Relaxed structures from a DFT study of Ta on Si's site at the threading edge (a-type) dislocation in SiC (P63mc)

They can include metastable forms and reference structures, such as a clean host or a free molecule. Learned potentials proposed many of the starting structures, and made any amorphous part.

The defect in the dipole's cell (C240Si239Ta, charge -2, net moment 1 μB), relaxed in r2SCAN:
480
Lattice="13.9724 -16.1839 0.0157 16.7774 16.1839 -0.0009 0 0 10.0766" pbc="T T T"
Si 8.993 -8.575 0.009
Si 7.484 -5.976 0.01
Si 10.502 -5.941 0.009
Si 3.013 -3.271 0.011
Si 8.906 -3.335 0.019
Si 11.851 -3.2 0.01
Si 21.316 -2.883 0.013
Si 9.951 -0.526 0.01
Si 26.505 -0.407 0.014
Si 23.364 -0.297 0.043
Si 4.04 2.113 0.001
Si 7.654 2.087 0.026
Si 22.566 2.523 0.02
Si 21.187 5.179 0.013
Si 19.654 7.717 0.006
Si 22.726 7.677 0.007
Si 21.203 10.244 0.008
Si 18.175 10.34 0.003
Si 16.815 13.043 0.001
Si 4.816 -0.772 0.078
Si 7.125 -0.812 0.121
Si 19.158 -0.264 0.128
C 14.835 -13.963 1.896
C 10.425 -11.252 1.89
C 13.49 -11.274 1.896
C 16.621 -11.304 1.904
C 8.993 -8.599 1.887
C 12.034 -8.608 1.893
C 15.113 -8.586 1.899
C 18.234 -8.557 1.904
C 21.331 -8.53 1.906
C 7.481 -6.01 1.882
C 10.503 -5.97 1.891
C 13.528 -5.908 1.896
C 16.615 -5.844 1.899
C 19.761 -5.702 1.91
C 22.888 -5.72 1.905
C 5.958 -3.462 1.867
C 8.914 -3.374 1.891
C 3.025 -3.264 1.892
C 11.852 -3.231 1.897
C 14.88 -3.171 1.897
C 17.999 -3.053 1.9
C 24.625 -3.078 1.902
C 21.372 -2.826 1.902
C 7.314 -0.77 1.936
C 4.68 -0.676 1.926
C 10.038 -0.552 1.885
C 1.839 -0.494 1.876
C 12.959 -0.461 1.885
C 15.933 -0.398 1.884
C 26.561 -0.418 1.901
C 29.601 -0.447 1.897
C 23.535 -0.321 1.912
C 4.081 2.112 1.884
C 7.501 2.057 1.905
C 10.782 2.216 1.88
C 28.514 2.249 1.891
C 13.882 2.296 1.877
C 25.505 2.307 1.881
C 16.849 2.393 1.862
C 19.766 2.52 1.851
C 22.595 2.47 1.882
C 5.816 4.818 1.89
C 8.976 4.888 1.897
C 12.104 4.977 1.886
C 15.162 5.033 1.879
C 24.187 5.019 1.883
C 18.168 5.088 1.876
C 21.185 5.119 1.881
C 22.721 7.643 1.882
C 10.465 7.683 1.89
C 13.565 7.697 1.885
C 16.616 7.71 1.882
C 19.654 7.685 1.882
C 21.201 10.217 1.881
C 18.18 10.327 1.885
C 12.057 10.386 1.886
C 15.141 10.372 1.885
C 16.821 13.028 1.888
C 13.769 13.057 1.887
C 18.879 -0.164 1.965
Si 13.207 -14.861 2.526
Si 11.915 -12.163 2.524
Si 15.013 -12.181 2.522
Si 10.495 -9.494 2.526
Si 13.562 -9.494 2.525
Si 16.669 -9.486 2.524
Si 19.789 -9.505 2.523
Si 8.997 -6.862 2.528
Si 5.947 -6.823 2.527
Si 12.028 -6.84 2.527
Si 15.093 -6.783 2.525
Si 18.216 -6.698 2.525
Si 21.323 -6.657 2.526
Si 7.456 -4.29 2.526
Si 4.456 -4.245 2.526
Si 10.422 -4.217 2.531
Si 13.409 -4.12 2.525
Si 16.505 -4.03 2.525
Si 26.137 -4.008 2.531
Si 22.946 -3.86 2.529
Si 19.718 -3.792 2.532
Si 5.992 -1.752 2.538
Si 8.736 -1.627 2.54
Si 3.2 -1.5 2.538
Si 11.568 -1.442 2.521
Si 14.539 -1.378 2.518
Si 17.592 -1.259 2.526
Si 24.937 -1.304 2.532
Si 28.016 -1.349 2.529
Si 5.649 0.995 2.481
Si 9.301 1.17 2.504
Si 2.357 1.259 2.505
Si 12.444 1.315 2.508
Si 15.473 1.379 2.508
Si 23.949 1.447 2.52
Si 26.927 1.353 2.526
Si 18.392 1.531 2.495
Si 4.201 3.922 2.499
Si 7.418 3.886 2.508
Si 10.594 4.016 2.505
Si 13.685 4.084 2.509
Si 16.703 4.149 2.511
Si 25.645 4.069 2.521
Si 19.696 4.237 2.517
Si 22.65 4.188 2.529
Si 8.926 6.725 2.512
Si 12.033 6.78 2.512
Si 15.103 6.804 2.515
Si 18.135 6.826 2.519
Si 21.182 6.832 2.526
Si 24.227 6.752 2.524
Si 19.669 9.411 2.525
Si 10.471 9.512 2.513
Si 13.587 9.482 2.515
Si 16.644 9.465 2.52
Si 15.261 12.144 2.518
Si 18.274 12.078 2.524
Si 17.07 14.804 2.516
Si 21.763 -0.889 2.566
Si 21.148 1.491 2.55
C 13.238 -14.866 4.425
C 11.932 -12.171 4.42
C 15.026 -12.183 4.422
C 10.501 -9.506 4.417
C 13.57 -9.5 4.421
C 16.672 -9.486 4.426
C 19.792 -9.521 4.431
C 8.998 -6.877 4.411
C 12.029 -6.855 4.418
C 5.946 -6.828 4.407
C 15.091 -6.789 4.425
C 18.216 -6.711 4.432
C 21.325 -6.675 4.434
C 4.457 -4.263 4.396
C 7.458 -4.32 4.4
C 10.423 -4.249 4.413
C 13.396 -4.136 4.42
C 16.495 -4.036 4.431
C 26.157 -4.011 4.433
C 22.968 -3.911 4.442
C 19.724 -3.822 4.442
C 6 -1.813 4.355
C 8.776 -1.715 4.41
C 3.239 -1.521 4.412
C 11.553 -1.473 4.414
C 14.532 -1.392 4.416
C 28.041 -1.358 4.425
C 17.621 -1.262 4.399
C 24.922 -1.305 4.426
C 5.534 1.084 4.405
C 9.33 1.189 4.402
C 2.371 1.266 4.414
C 12.411 1.305 4.413
C 26.954 1.344 4.421
C 15.432 1.367 4.407
C 23.947 1.42 4.41
C 18.35 1.59 4.394
C 21.042 1.596 4.408
C 7.407 3.837 4.416
C 4.195 3.938 4.408
C 10.586 4.012 4.409
C 13.666 4.072 4.409
C 16.681 4.148 4.408
C 25.652 4.053 4.416
C 22.646 4.182 4.408
C 19.663 4.315 4.395
C 8.92 6.707 4.415
C 24.228 6.744 4.411
C 12.03 6.772 4.412
C 15.096 6.8 4.41
C 18.12 6.844 4.404
C 21.182 6.842 4.403
C 19.668 9.408 4.403
C 10.478 9.493 4.418
C 13.594 9.478 4.413
C 16.646 9.467 4.408
C 15.281 12.139 4.411
C 18.289 12.07 4.404
C 17.109 14.79 4.412
C 21.637 -1.115 4.461
Ta 19.487 -0.201 4.785
Si 14.854 -13.971 5.044
Si 10.429 -11.266 5.045
Si 13.502 -11.282 5.043
Si 16.629 -11.307 5.037
Si 8.991 -8.609 5.046
Si 12.036 -8.617 5.045
Si 15.115 -8.59 5.042
Si 18.236 -8.572 5.042
Si 21.331 -8.549 5.042
Si 7.479 -6.02 5.047
Si 10.497 -5.983 5.047
Si 13.519 -5.914 5.044
Si 16.612 -5.844 5.045
Si 19.758 -5.724 5.042
Si 22.901 -5.747 5.045
Si 3.054 -3.273 5.038
Si 11.826 -3.244 5.042
Si 14.856 -3.167 5.04
Si 17.994 -3.03 5.048
Si 21.405 -2.916 5.049
Si 4.802 -0.68 5.009
Si 12.927 -0.475 5.041
Si 15.97 -0.404 5.027
Si 26.569 -0.423 5.045
Si 23.418 -0.325 5.023
Si 7.503 1.882 5.028
Si 4.066 2.123 5.014
Si 10.777 2.207 5.024
Si 28.531 2.237 5.046
Si 13.864 2.274 5.033
Si 25.493 2.282 5.048
Si 16.832 2.373 5.039
Si 22.535 2.417 5.028
Si 19.712 2.6 5.028
Si 5.824 4.787 5.024
Si 8.958 4.843 5.02
Si 12.094 4.962 5.028
Si 15.15 5.021 5.034
Si 24.18 5.001 5.043
Si 18.144 5.108 5.037
Si 21.179 5.119 5.035
Si 22.719 7.639 5.044
Si 10.465 7.661 5.029
Si 13.564 7.69 5.033
Si 16.611 7.713 5.037
Si 19.652 7.684 5.039
Si 21.205 10.214 5.044
Si 18.19 10.324 5.038
Si 12.065 10.383 5.034
Si 15.152 10.371 5.036
Si 16.852 13.023 5.037
Si 13.796 13.057 5.034
Si 5.971 -3.475 5.051
Si 8.902 -3.41 5.054
Si 24.638 -3.071 5.051
Si 7.326 -0.881 5.101
Si 9.98 -0.571 5.052
Si 1.913 -0.5 5.055
Si 29.645 -0.454 5.053
C 18.995 -0.339 6.837
C 14.852 -13.966 6.939
C 10.432 -11.25 6.931
C 13.496 -11.271 6.933
C 16.62 -11.304 6.933
C 9.001 -8.583 6.926
C 12.035 -8.599 6.932
C 15.113 -8.585 6.936
C 18.234 -8.575 6.941
C 21.333 -8.547 6.942
C 7.484 -5.999 6.923
C 10.493 -5.95 6.929
C 13.521 -5.899 6.934
C 16.615 -5.847 6.942
C 19.753 -5.737 6.944
C 22.882 -5.733 6.948
C 5.95 -3.5 6.913
C 8.867 -3.352 6.924
C 3.038 -3.28 6.909
C 11.818 -3.221 6.928
C 14.866 -3.166 6.933
C 18.01 -3.067 6.949
C 24.6 -3.065 6.949
C 5.12 -0.79 6.891
C 6.765 -0.84 6.942
C 9.813 -0.553 6.938
C 2.028 -0.509 6.938
C 12.885 -0.469 6.928
C 29.672 -0.452 6.94
C 15.937 -0.419 6.917
C 26.592 -0.422 6.935
C 23.532 -0.34 6.911
C 4.089 2.117 6.924
C 7.583 2.07 6.933
C 10.806 2.226 6.924
C 28.531 2.246 6.934
C 13.887 2.29 6.924
C 25.508 2.298 6.932
C 16.879 2.354 6.925
C 22.621 2.539 6.897
C 19.742 2.586 6.909
C 5.827 4.793 6.927
C 8.993 4.893 6.918
C 12.112 4.984 6.921
C 15.169 5.029 6.922
C 24.201 5.05 6.923
C 18.158 5.118 6.917
C 21.182 5.172 6.906
C 10.469 7.681 6.925
C 13.568 7.703 6.924
C 16.614 7.725 6.921
C 19.648 7.709 6.915
C 22.723 7.669 6.92
C 21.196 10.223 6.917
C 18.182 10.336 6.918
C 12.055 10.396 6.929
C 15.146 10.384 6.924
C 16.846 13.032 6.921
C 13.778 13.065 6.924
C 21.32 -2.884 6.962
Si 17.34 0.578 7.535
Si 9.121 3.076 7.544
Si 7.387 5.768 7.547
Si 10.519 5.855 7.548
Si 16.514 -13.11 7.565
Si 13.347 -13.05 7.566
Si 11.982 -10.37 7.564
Si 15.077 -10.388 7.563
Si 18.228 -10.433 7.562
Si 8.956 -10.318 7.566
Si 7.487 -7.712 7.567
Si 10.517 -7.704 7.567
Si 13.563 -7.689 7.564
Si 16.661 -7.668 7.563
Si 19.776 -7.607 7.563
Si 22.876 -7.586 7.566
Si 5.956 -5.177 7.568
Si 8.961 -5.091 7.572
Si 11.965 -5.003 7.564
Si 15.023 -4.962 7.562
Si 18.135 -4.88 7.564
Si 24.489 -4.863 7.567
Si 21.314 -4.768 7.572
Si 4.58 -2.49 7.551
Si 7.333 -2.538 7.579
Si 10.243 -2.33 7.564
Si 13.26 -2.257 7.559
Si 16.337 -2.197 7.56
Si 26.253 -2.193 7.568
Si 19.53 -2.075 7.57
Si 23.073 -2.081 7.574
Si 3.755 0.337 7.565
Si 8.071 0.32 7.592
Si 0.556 0.445 7.558
Si 11.239 0.448 7.561
Si 14.314 0.509 7.555
Si 25.146 0.532 7.562
Si 28.201 0.477 7.568
Si 20.118 0.892 7.556
Si 22.329 0.85 7.57
Si 5.841 2.914 7.557
Si 12.286 3.187 7.551
Si 15.332 3.247 7.557
Si 27.061 3.169 7.565
Si 24.116 3.317 7.561
Si 18.256 3.384 7.564
Si 21.193 3.476 7.56
Si 13.618 5.913 7.553
Si 16.644 5.971 7.558
Si 19.659 5.991 7.561
Si 22.712 5.954 7.565
Si 21.189 8.512 7.562
Si 12.021 8.595 7.552
Si 15.099 8.612 7.556
Si 18.143 8.592 7.558
Si 19.729 11.161 7.559
Si 13.634 11.285 7.554
Si 16.705 11.263 7.556
Si 18.424 13.903 7.556
Si 15.379 13.959 7.553
C 8.947 -10.312 9.449
C 7.489 -7.698 9.447
C 5.96 -5.15 9.443
C 4.525 -2.479 9.436
C 7.405 -2.517 9.449
C 3.565 0.368 9.436
C 8.296 0.371 9.45
C 11.349 0.472 9.445
C 14.395 0.529 9.445
C 17.464 0.597 9.439
C 12.326 3.209 9.447
C 15.371 3.27 9.439
C 24.091 3.319 9.436
C 18.301 3.385 9.429
C 21.205 3.517 9.424
C 13.632 5.928 9.447
C 16.659 5.976 9.443
C 19.665 6.007 9.44
C 22.717 5.971 9.442
C 21.194 8.523 9.445
C 15.098 8.619 9.448
C 18.141 8.599 9.446
C 19.715 11.166 9.449
C 18.375 13.914 9.448
C 15.335 13.967 9.449
C 14.434 -15.726 9.459
C 16.48 -13.097 9.467
C 13.312 -13.038 9.46
C 11.971 -10.361 9.457
C 15.065 -10.38 9.464
C 18.225 -10.43 9.47
C 10.519 -7.698 9.455
C 13.564 -7.68 9.461
C 16.663 -7.663 9.466
C 19.775 -7.595 9.471
C 22.876 -7.577 9.471
C 8.981 -5.083 9.454
C 11.983 -4.99 9.459
C 15.04 -4.952 9.461
C 18.146 -4.873 9.466
C 24.478 -4.857 9.468
C 21.313 -4.763 9.479
C 10.3 -2.309 9.455
C 13.309 -2.242 9.457
C 16.382 -2.186 9.462
C 26.212 -2.187 9.468
C 19.574 -2.058 9.496
C 23.032 -2.082 9.476
C 25.038 0.548 9.459
C 28.128 0.487 9.46
C 22.046 0.843 9.458
C 20.414 0.865 9.453
C 5.837 2.884 9.46
C 9.159 3.105 9.457
C 27.032 3.184 9.451
C 7.388 5.777 9.456
C 10.531 5.873 9.454
C 12.02 8.604 9.451
C 13.618 11.293 9.45
C 16.689 11.272 9.45
Si 14.809 -13.96 10.083
Si 13.478 -11.264 10.083
Si 16.606 -11.3 10.083
Si 10.413 -11.24 10.083
Si 12.031 -8.591 10.083
Si 15.109 -8.578 10.082
Si 18.233 -8.568 10.082
Si 21.332 -8.538 10.084
Si 13.53 -5.885 10.082
Si 16.622 -5.834 10.08
Si 19.753 -5.73 10.087
Si 22.879 -5.725 10.084
Si 5.959 -3.432 10.08
Si 14.897 -3.145 10.083
Si 18.033 -3.047 10.085
Si 24.576 -3.05 10.086
Si 1.91 -0.495 10.069
Si 12.965 -0.447 10.078
Si 16.024 -0.387 10.08
Si 29.598 -0.441 10.087
Si 10.856 2.239 10.07
Si 13.941 2.304 10.068
Si 25.461 2.312 10.079
Si 28.486 2.254 10.083
Si 16.941 2.367 10.063
Si 19.822 2.551 10.075
Si 5.828 4.791 10.067
Si 9.009 4.908 10.073
Si 12.132 4.993 10.07
Si 15.19 5.038 10.071
Si 24.182 5.045 10.084
Si 18.188 5.109 10.078
Si 10.474 7.69 10.069
Si 13.573 7.71 10.071
Si 16.622 7.724 10.076
Si 12.046 10.405 10.07
Si 15.137 10.39 10.074
Si 13.748 13.076 10.074

The defect in the dipole's cell (C240Si239Ta, charge -2, net moment 1 μB), relaxed in r2SCAN:
480
Lattice="13.9724 -16.1839 0.0157 16.7774 16.1839 -0.0009 0 0 10.0766" pbc="T T T"
Si 7.484 -5.969 0.009
Si 10.504 -5.936 0.008
Si 22.874 -5.74 0.014
Si 3.009 -3.265 0.011
Si 8.907 -3.333 0.018
Si 11.854 -3.199 0.008
Si 24.552 -3.043 0.023
Si 21.294 -2.918 0.017
Si 9.955 -0.528 0.01
Si 26.485 -0.4 0.03
Si 29.586 -0.438 0.016
Si 4.036 2.11 0.002
Si 7.654 2.082 0.027
Si 25.458 2.324 0.011
Si 21.2 10.252 0.006
Si 16.805 13.049 0.002
Si 13.732 13.082 0.002
Si 4.816 -0.77 0.077
Si 7.128 -0.812 0.12
Si 19.175 -0.254 0.078
Si 23.312 -0.277 0.082
C 19.739 2.595 1.825
C 22.633 2.557 1.85
C 14.828 -13.963 1.898
C 13.489 -11.272 1.897
C 16.616 -11.31 1.905
C 10.428 -11.24 1.89
C 9 -8.58 1.885
C 12.037 -8.602 1.893
C 15.112 -8.589 1.899
C 18.228 -8.576 1.904
C 21.329 -8.551 1.906
C 7.483 -6 1.88
C 10.508 -5.961 1.889
C 13.531 -5.905 1.895
C 16.615 -5.851 1.897
C 19.743 -5.755 1.908
C 22.883 -5.746 1.91
C 5.958 -3.456 1.866
C 8.918 -3.371 1.89
C 3.02 -3.257 1.892
C 11.859 -3.228 1.896
C 14.887 -3.17 1.895
C 18.008 -3.067 1.899
C 24.581 -3.065 1.917
C 21.292 -2.959 1.901
C 7.324 -0.773 1.933
C 4.682 -0.673 1.926
C 10.051 -0.553 1.885
C 1.832 -0.491 1.877
C 12.985 -0.461 1.886
C 15.994 -0.4 1.89
C 26.517 -0.408 1.914
C 29.582 -0.443 1.902
C 4.074 2.11 1.885
C 7.501 2.053 1.905
C 10.789 2.211 1.881
C 13.895 2.295 1.878
C 25.501 2.33 1.887
C 28.507 2.255 1.895
C 16.872 2.388 1.857
C 5.814 4.807 1.891
C 8.978 4.878 1.898
C 12.107 4.972 1.887
C 15.164 5.035 1.878
C 18.157 5.117 1.868
C 21.183 5.15 1.872
C 24.203 5.056 1.877
C 10.465 7.671 1.891
C 13.561 7.7 1.885
C 16.608 7.724 1.88
C 19.648 7.702 1.878
C 22.722 7.66 1.878
C 21.198 10.227 1.879
C 18.173 10.337 1.884
C 12.045 10.393 1.89
C 15.131 10.382 1.886
C 16.81 13.034 1.889
C 13.749 13.065 1.892
C 23.409 -0.258 1.955
C 19.042 -0.188 1.958
Si 13.197 -14.858 2.529
Si 11.913 -12.158 2.526
Si 15.008 -12.182 2.524
Si 10.497 -9.484 2.525
Si 13.561 -9.493 2.526
Si 16.664 -9.496 2.524
Si 19.786 -9.521 2.524
Si 5.946 -6.809 2.524
Si 9 -6.849 2.526
Si 12.03 -6.836 2.526
Si 15.092 -6.786 2.524
Si 18.207 -6.727 2.524
Si 21.32 -6.686 2.528
Si 7.457 -4.282 2.525
Si 4.453 -4.236 2.525
Si 10.427 -4.212 2.529
Si 13.413 -4.118 2.523
Si 16.507 -4.037 2.521
Si 26.111 -3.995 2.537
Si 19.704 -3.878 2.527
Si 22.91 -3.884 2.546
Si 5.996 -1.746 2.537
Si 8.745 -1.627 2.539
Si 3.197 -1.494 2.539
Si 11.584 -1.441 2.52
Si 14.572 -1.378 2.515
Si 17.668 -1.266 2.519
Si 27.985 -1.34 2.536
Si 5.636 1 2.483
Si 9.305 1.166 2.504
Si 2.349 1.261 2.507
Si 12.454 1.314 2.509
Si 15.492 1.383 2.508
Si 26.914 1.362 2.53
Si 18.432 1.535 2.489
Si 23.932 1.475 2.518
Si 21.171 1.677 2.499
Si 4.196 3.918 2.501
Si 7.418 3.878 2.509
Si 10.597 4.011 2.506
Si 13.689 4.085 2.509
Si 25.647 4.087 2.522
Si 16.709 4.155 2.504
Si 22.666 4.245 2.519
Si 19.685 4.283 2.506
Si 8.927 6.712 2.513
Si 12.034 6.775 2.514
Si 15.101 6.81 2.514
Si 18.128 6.847 2.515
Si 24.235 6.778 2.521
Si 21.18 6.855 2.52
Si 19.665 9.425 2.522
Si 10.466 9.499 2.516
Si 13.579 9.489 2.517
Si 16.636 9.477 2.519
Si 18.266 12.087 2.524
Si 15.246 12.153 2.52
Si 17.058 14.809 2.518
Si 24.844 -1.276 2.551
Ta 21.287 -0.886 2.748
C 21.092 1.632 4.334
C 13.239 -14.863 4.428
C 11.932 -12.166 4.422
C 15.023 -12.184 4.424
C 10.502 -9.497 4.417
C 13.569 -9.499 4.421
C 16.668 -9.493 4.426
C 19.789 -9.534 4.432
C 8.999 -6.867 4.409
C 12.029 -6.851 4.417
C 5.943 -6.821 4.404
C 15.09 -6.792 4.424
C 18.213 -6.726 4.432
C 21.324 -6.701 4.436
C 4.455 -4.256 4.395
C 7.458 -4.315 4.398
C 10.425 -4.245 4.412
C 13.399 -4.136 4.418
C 16.499 -4.043 4.427
C 26.154 -4.017 4.439
C 19.733 -3.847 4.442
C 6.001 -1.808 4.354
C 8.778 -1.714 4.409
C 3.238 -1.517 4.412
C 11.556 -1.474 4.413
C 14.53 -1.402 4.411
C 28.051 -1.357 4.43
C 17.616 -1.285 4.406
C 24.971 -1.313 4.438
C 5.528 1.085 4.406
C 9.333 1.187 4.402
C 2.368 1.267 4.416
C 12.412 1.303 4.413
C 15.426 1.371 4.408
C 23.975 1.427 4.414
C 26.962 1.35 4.425
C 18.313 1.584 4.384
C 7.406 3.829 4.416
C 4.191 3.934 4.409
C 10.588 4.006 4.41
C 13.668 4.071 4.409
C 25.658 4.066 4.418
C 16.678 4.158 4.403
C 22.658 4.202 4.398
C 19.663 4.285 4.387
C 8.92 6.694 4.416
C 12.034 6.762 4.413
C 15.095 6.804 4.408
C 18.121 6.844 4.399
C 21.178 6.845 4.398
C 24.23 6.76 4.407
C 19.665 9.415 4.4
C 10.485 9.466 4.421
C 13.592 9.477 4.415
C 16.644 9.471 4.407
C 15.277 12.141 4.413
C 18.286 12.076 4.404
C 17.109 14.793 4.414
C 22.983 -3.981 4.455
C 21.986 -1.287 4.498
Si 14.851 -13.97 5.046
Si 10.432 -11.258 5.046
Si 13.501 -11.28 5.044
Si 16.625 -11.311 5.038
Si 8.993 -8.599 5.045
Si 12.037 -8.613 5.045
Si 15.114 -8.593 5.042
Si 18.234 -8.583 5.043
Si 21.329 -8.565 5.044
Si 7.477 -6.015 5.046
Si 10.498 -5.978 5.046
Si 13.521 -5.915 5.043
Si 16.612 -5.853 5.043
Si 22.91 -5.788 5.05
Si 19.76 -5.745 5.044
Si 5.97 -3.47 5.05
Si 3.051 -3.268 5.038
Si 11.829 -3.244 5.042
Si 14.861 -3.177 5.039
Si 18.007 -3.058 5.045
Si 4.801 -0.678 5.009
Si 12.922 -0.473 5.042
Si 15.926 -0.394 5.039
Si 18.882 -0.068 4.998
Si 7.502 1.877 5.029
Si 4.061 2.122 5.016
Si 10.776 2.205 5.025
Si 28.533 2.242 5.05
Si 13.858 2.277 5.035
Si 16.812 2.398 5.042
Si 22.569 2.43 5.016
Si 19.727 2.549 5.012
Si 5.821 4.778 5.025
Si 8.958 4.835 5.021
Si 12.095 4.958 5.029
Si 15.148 5.028 5.032
Si 24.188 5.017 5.041
Si 18.15 5.105 5.031
Si 21.176 5.116 5.025
Si 10.468 7.646 5.03
Si 22.717 7.644 5.04
Si 13.562 7.691 5.033
Si 16.611 7.716 5.035
Si 19.651 7.69 5.035
Si 21.202 10.221 5.042
Si 18.187 10.33 5.037
Si 12.062 10.377 5.037
Si 15.148 10.374 5.037
Si 16.847 13.027 5.038
Si 13.79 13.058 5.037
Si 8.902 -3.407 5.053
Si 24.635 -3.083 5.056
Si 21.456 -2.976 5.072
Si 7.327 -0.878 5.101
Si 9.981 -0.57 5.051
Si 1.911 -0.498 5.056
Si 29.646 -0.452 5.056
Si 26.588 -0.421 5.052
Si 23.515 -0.33 5.056
Si 25.507 2.292 5.052
C 14.85 -13.965 6.941
C 13.496 -11.269 6.934
C 16.618 -11.308 6.934
C 10.434 -11.243 6.931
C 9.002 -8.574 6.925
C 12.037 -8.595 6.931
C 15.112 -8.586 6.936
C 18.232 -8.585 6.942
C 21.332 -8.561 6.944
C 7.483 -5.994 6.92
C 10.495 -5.945 6.928
C 13.522 -5.898 6.933
C 16.615 -5.852 6.94
C 19.751 -5.754 6.945
C 5.949 -3.497 6.912
C 3.035 -3.276 6.909
C 8.868 -3.349 6.923
C 11.82 -3.22 6.926
C 14.868 -3.167 6.931
C 18.009 -3.073 6.941
C 5.119 -0.788 6.891
C 6.765 -0.838 6.942
C 9.814 -0.554 6.937
C 2.025 -0.507 6.94
C 12.885 -0.469 6.929
C 15.926 -0.413 6.924
C 26.595 -0.416 6.945
C 29.67 -0.449 6.944
C 18.963 -0.307 6.861
C 23.565 -0.328 6.939
C 4.086 2.115 6.925
C 7.583 2.066 6.934
C 10.807 2.224 6.925
C 28.532 2.25 6.939
C 13.886 2.291 6.926
C 25.516 2.305 6.938
C 16.872 2.362 6.925
C 22.627 2.547 6.886
C 19.745 2.581 6.885
C 5.826 4.785 6.928
C 8.993 4.886 6.919
C 12.113 4.98 6.922
C 15.167 5.033 6.92
C 18.159 5.122 6.909
C 24.203 5.061 6.918
C 21.18 5.178 6.895
C 10.468 7.672 6.928
C 13.565 7.704 6.925
C 16.612 7.73 6.918
C 19.645 7.716 6.911
C 22.722 7.676 6.916
C 21.194 10.229 6.915
C 18.178 10.342 6.917
C 12.048 10.394 6.932
C 15.141 10.388 6.925
C 16.84 13.036 6.922
C 13.77 13.068 6.928
C 22.88 -5.751 6.953
C 24.59 -3.065 6.956
C 21.313 -2.894 6.971
Si 19.52 -2.064 7.547
Si 20.124 0.897 7.538
Si 9.121 3.071 7.545
Si 18.259 3.389 7.548
Si 21.195 3.481 7.541
Si 7.386 5.758 7.548
Si 10.518 5.849 7.55
Si 16.51 -13.113 7.567
Si 13.345 -13.048 7.569
Si 11.984 -10.366 7.565
Si 15.076 -10.39 7.564
Si 18.226 -10.442 7.563
Si 8.959 -10.309 7.564
Si 7.486 -7.706 7.564
Si 10.519 -7.699 7.565
Si 13.565 -7.688 7.563
Si 16.661 -7.674 7.562
Si 19.775 -7.622 7.564
Si 5.955 -5.173 7.566
Si 8.961 -5.088 7.57
Si 11.967 -5.002 7.562
Si 15.026 -4.965 7.561
Si 18.138 -4.889 7.561
Si 24.48 -4.866 7.573
Si 21.31 -4.788 7.574
Si 4.577 -2.487 7.551
Si 7.332 -2.536 7.578
Si 10.244 -2.329 7.563
Si 13.261 -2.258 7.558
Si 16.339 -2.2 7.557
Si 26.244 -2.188 7.575
Si 23.068 -2.074 7.588
Si 3.752 0.337 7.566
Si 8.071 0.319 7.592
Si 0.552 0.446 7.561
Si 11.238 0.446 7.562
Si 14.308 0.51 7.561
Si 25.155 0.541 7.589
Si 28.199 0.481 7.575
Si 17.324 0.59 7.555
Si 22.339 0.854 7.556
Si 5.838 2.909 7.558
Si 12.285 3.186 7.553
Si 27.064 3.176 7.57
Si 15.328 3.254 7.559
Si 24.123 3.328 7.554
Si 13.615 5.916 7.553
Si 16.643 5.976 7.553
Si 19.659 5.998 7.554
Si 22.712 5.962 7.559
Si 21.187 8.518 7.559
Si 8.902 8.585 7.555
Si 12.016 8.594 7.554
Si 15.095 8.616 7.555
Si 18.14 8.599 7.555
Si 19.725 11.166 7.558
Si 13.626 11.288 7.556
Si 16.699 11.268 7.556
Si 18.419 13.906 7.557
Si 15.372 13.963 7.556
C 8.952 -10.299 9.446
C 7.491 -7.69 9.444
C 5.959 -5.145 9.441
C 4.523 -2.476 9.436
C 7.405 -2.516 9.447
C 3.562 0.368 9.437
C 8.301 0.368 9.449
C 11.355 0.47 9.445
C 17.463 0.602 9.448
C 20.41 0.896 9.429
C 22.036 0.871 9.442
C 12.328 3.207 9.449
C 15.37 3.274 9.44
C 24.1 3.34 9.424
C 18.295 3.398 9.412
C 21.202 3.536 9.406
C 13.629 5.93 9.448
C 16.654 5.985 9.438
C 19.662 6.02 9.433
C 22.718 5.984 9.435
C 21.192 8.532 9.441
C 15.092 8.625 9.448
C 18.136 8.608 9.443
C 19.711 11.172 9.448
C 18.369 13.917 9.449
C 14.428 -15.724 9.462
C 16.476 -13.1 9.468
C 13.31 -13.036 9.463
C 11.973 -10.356 9.457
C 15.065 -10.381 9.465
C 18.223 -10.44 9.47
C 10.523 -7.691 9.453
C 13.567 -7.678 9.46
C 16.664 -7.668 9.465
C 19.772 -7.614 9.47
C 22.874 -7.591 9.475
C 8.982 -5.079 9.453
C 11.986 -4.987 9.458
C 15.043 -4.953 9.46
C 18.148 -4.88 9.464
C 24.465 -4.856 9.475
C 21.305 -4.79 9.473
C 10.302 -2.309 9.454
C 13.314 -2.241 9.456
C 16.386 -2.186 9.459
C 26.194 -2.181 9.476
C 19.568 -2.056 9.475
C 23.004 -2.078 9.496
C 14.402 0.528 9.45
C 28.118 0.492 9.468
C 25.024 0.559 9.482
C 5.836 2.877 9.46
C 9.161 3.099 9.458
C 27.032 3.192 9.455
C 7.387 5.764 9.457
C 10.532 5.865 9.455
C 12.014 8.605 9.454
C 13.608 11.297 9.453
C 16.681 11.278 9.45
C 15.324 13.971 9.452
Si 14.804 -13.961 10.085
Si 13.477 -11.263 10.084
Si 16.603 -11.306 10.084
Si 10.415 -11.232 10.083
Si 8.996 -8.565 10.083
Si 12.033 -8.587 10.083
Si 15.109 -8.58 10.082
Si 18.23 -8.582 10.082
Si 21.331 -8.553 10.085
Si 13.532 -5.885 10.081
Si 16.624 -5.84 10.079
Si 19.749 -5.754 10.085
Si 5.957 -3.428 10.079
Si 14.9 -3.147 10.079
Si 18.037 -3.051 10.078
Si 1.903 -0.493 10.071
Si 12.971 -0.448 10.078
Si 16.033 -0.389 10.08
Si 10.858 2.236 10.071
Si 13.944 2.306 10.07
Si 28.481 2.259 10.087
Si 16.943 2.378 10.06
Si 19.817 2.577 10.055
Si 22.574 2.551 10.073
Si 5.827 4.781 10.068
Si 9.01 4.9 10.074
Si 12.133 4.991 10.071
Si 15.189 5.045 10.069
Si 18.184 5.123 10.069
Si 24.187 5.063 10.078
Si 21.186 5.197 10.08
Si 10.472 7.683 10.072
Si 13.568 7.714 10.072
Si 16.616 7.734 10.074
Si 19.65 7.729 10.078
Si 22.726 7.689 10.08
Si 18.169 10.349 10.078
Si 12.035 10.409 10.074
Si 15.128 10.397 10.075
